Computed values

When rhombohedral Ca3LaAs3 (space group #161) is calculated with DFT (r2SCAN), the shear modulus is 30 GPa and the Young's modulus is 76 GPa.